1. C9H5N3 (#14): r²SCAN+rVV10 distance between the nearest carbon and hydrogen atoms 1.08 angstrom, distance between the nearest carbon and nitrogen atoms 1.16 angstrom
2. Ce3Ni6Si2 (#229): DFT-r2SCAN number of 3p electrons per silicon atom in filled states 3.0, Si 3p-band center vs. EF (occupied states) -3.34 eV
3. La5Ag2Sn (#140): DFT-r2SCAN total spin magnetic moment with spin-orbit coupling 0.75 μB per formula unit
4. Nb3Ru (#123): DFT-r2SCAN L* value 87, color coordinate a* -2, b* value 6, CIE 1976 a,b chroma 6